DFT results

HSE12 gives HfAgZn2 (space group Fm-3m, cubic) (lattice parameters set to LaAgZn2 values) an elastic stiffness coefficient c44 of 21.10 GPa, a ν (Hill average) of 0.292, a polycrystalline longitudinal sound velocity of 2.254 km/s, a polycrystalline transverse sound velocity of 1.222 km/s and a ΘD (elastic) of 146.8 K.

SevenNet-l3i5 (machine-learned potential) predicts that Ba3Mg2Cu2As4 (space group P-3m1, trigonal) has an elastic stiffness coefficient c44 of 26.19 GPa, a ν (Hill average) of 0.273, a polycrystalline longitudinal sound velocity of 4.083 km/s, a polycrystalline transverse sound velocity of 2.282 km/s and a ΘD (elastic) of 253.5 K.

PET-OMat-S (machine-learned potential) predicts that Pb3Si13 (space group R3m) has an elastic stiffness coefficient c44 of 30.30 GPa, a ν (Hill average) of 0.268, a polycrystalline longitudinal sound velocity of 5.061 km/s, a polycrystalline transverse sound velocity of 2.848 km/s and a ΘD (elastic) of 328.0 K.

MACE-MPA-0 (machine-learned potential) predicts that Mg2La2Sb2P (space group I4/mmm, tetragonal) has an elastic stiffness coefficient c44 of 22.78 GPa, a ν (Hill average) of 0.244, a polycrystalline longitudinal sound velocity of 4.337 km/s, a polycrystalline transverse sound velocity of 2.525 km/s and a ΘD (elastic) of 274.8 K.

PET-OMAD-S (machine-learned potential) gives Na3LiGa4C4 (space group P-6m2, hexagonal) an elastic stiffness coefficient c44 of 5.04 GPa and a ν (Hill average) of 0.321.

PET-OMAD-S+D3(BJ) (machine-learned potential) predicts that Ca5Se4Te (space group I4/m) has an elastic stiffness coefficient c44 of 23.14 GPa, a ν (Hill average) of 0.233, a polycrystalline longitudinal sound velocity of 4.771 km/s, a polycrystalline transverse sound velocity of 2.815 km/s and a ΘD (elastic) of 316.6 K.

SevenNet-l3i5 (machine-learned potential) predicts that Mg2Co2Si (space group P4/mbm, tetragonal) has an elastic stiffness coefficient c44 of 41.40 GPa, a ν (Hill average) of 0.355, a polycrystalline longitudinal sound velocity of 5.736 km/s, a polycrystalline transverse sound velocity of 2.716 km/s and a ΘD (elastic) of 374.4 K.

PET-MAD-S 1.6 (machine-learned potential) gives Ca2PdH4 (space group I4/mmm) an elastic stiffness coefficient c44 of 23.14 GPa, a ν (Hill average) of 0.239, a polycrystalline longitudinal sound velocity of 4.853 km/s, a polycrystalline transverse sound velocity of 2.843 km/s and a ΘD (elastic) of 405.7 K.

MACE-MPA-0 (machine-learned potential) gives Ba2SrRuO6 (space group R-3) an elastic stiffness coefficient c44 of 22.65 GPa, a ν (Hill average) of 0.425, a polycrystalline longitudinal sound velocity of 4.499 km/s, a polycrystalline transverse sound velocity of 1.628 km/s and a ΘD (elastic) of 217.8 K.

MACE-MPA-0 (machine-learned potential) gives MoNi3 (space group R-3m, rhombohedral) an elastic stiffness coefficient c44 of 74.64 GPa, a ν (Hill average) of 0.348, a polycrystalline longitudinal sound velocity of 5.650 km/s, a polycrystalline transverse sound velocity of 2.727 km/s and a ΘD (elastic) of 396.3 K.

PBEsol gives VCoSi (space group F-43m, cubic) an elastic stiffness coefficient c44 of 118.1 GPa, a ν (Hill average) of 0.271, a polycrystalline longitudinal sound velocity of 7.822 km/s, a polycrystalline transverse sound velocity of 4.381 km/s and a ΘD (elastic) of 619.2 K.

PET-OMat-S (machine-learned potential) gives TaNbTi4Mo2 (space group P-4m2, tetragonal) an elastic stiffness coefficient c44 of 29.26 GPa, a ν (Hill average) of 0.407, a polycrystalline longitudinal sound velocity of 4.806 km/s, a polycrystalline transverse sound velocity of 1.903 km/s and a ΘD (elastic) of 250.2 K.

MACE-MPA-0 (machine-learned potential) predicts that V4C2SnPb (space group P-6m2, hexagonal) has an elastic stiffness coefficient c44 of 28.60 GPa, a ν (Hill average) of 0.318, a polycrystalline longitudinal sound velocity of 4.826 km/s, a polycrystalline transverse sound velocity of 2.492 km/s and a ΘD (elastic) of 344.2 K.

r2SCAN gives Co5Al (space group P4/mmm, tetragonal) (remark: doubtful: the cell is unstable against strain in DFT) an elastic stiffness coefficient c44 of 155.3 GPa, a ν (Hill average) of 0.268, a polycrystalline longitudinal sound velocity of 6.400 km/s, a polycrystalline transverse sound velocity of 3.603 km/s and a ΘD (elastic) of 533.3 K.

MEAM (force field) gives CrFeNi6 (space group P4/mmm, tetragonal) an elastic stiffness coefficient c44 of 108.0 GPa, a ν (Hill average) of 0.311, a polycrystalline longitudinal sound velocity of 5.840 km/s, a polycrystalline transverse sound velocity of 3.056 km/s and a ΘD (elastic) of 455.3 K.

PET-OMAD-S (machine-learned potential) gives ordered GeS0.5Se0.5 (space group P4/mmm, tetragonal) an elastic stiffness coefficient c44 of 18.53 GPa, a ν (Hill average) of 0.273, a polycrystalline longitudinal sound velocity of 4.608 km/s, a polycrystalline transverse sound velocity of 2.574 km/s and a ΘD (elastic) of 312.8 K.

PET-OMat-S (machine-learned potential) predicts that Au5NiP (space group P4/mmm) has an elastic stiffness coefficient c44 of 23.67 GPa, a ν (Hill average) of 0.415, a polycrystalline longitudinal sound velocity of 3.162 km/s, a polycrystalline transverse sound velocity of 1.203 km/s and a ΘD (elastic) of 157.1 K.

r2SCAN predicts that BaLaPt (space group P4/nmm) has an elastic stiffness coefficient c44 of 2.35 GPa and a ν (Hill average) of 0.403.

HSE06 gives Mg4MnSe4Te (space group I-4, tetragonal) an elastic stiffness coefficient c44 of 23.11 GPa, a maximum spin magnetic moment on a single atom of 4.573 μB, a ν (Hill average) of 0.345, a polycrystalline longitudinal sound velocity of 4.362 km/s, a polycrystalline transverse sound velocity of 2.120 km/s and a ΘD (elastic) of 234.6 K.

EAM (force field) gives MgCu5 (space group P-62m, hexagonal) an elastic stiffness coefficient c44 of 28.10 GPa, a ν (Hill average) of 0.411, a polycrystalline longitudinal sound velocity of 4.404 km/s, a polycrystalline transverse sound velocity of 1.712 km/s and a ΘD (elastic) of 239.0 K.

MACE-MPA-0 (machine-learned potential) predicts that RuPt2CoGe2 (space group P-6m2) has an elastic stiffness coefficient c44 of 26.32 GPa and a ν (Hill average) of 0.455.

SevenNet-0+D3(BJ) (machine-learned potential) predicts that In2SnI6 (space group R3) has an elastic stiffness coefficient c44 of 4.45 GPa and a ν (Hill average) of 0.356.

PET-OMAD-S (machine-learned potential) gives MgCuSn2Sb4 (space group I-4, tetragonal) an elastic stiffness coefficient c44 of 13.17 GPa, a ν (Hill average) of 0.389, a polycrystalline longitudinal sound velocity of 3.281 km/s, a polycrystalline transverse sound velocity of 1.401 km/s and a ΘD (elastic) of 149.3 K.

PET-OMat-S (machine-learned potential) predicts that Au4Ni (space group I4/mmm, tetragonal) has an elastic stiffness coefficient c44 of 33.70 GPa, a ν (Hill average) of 0.429, a polycrystalline longitudinal sound velocity of 3.181 km/s, a polycrystalline transverse sound velocity of 1.119 km/s and a ΘD (elastic) of 148.9 K.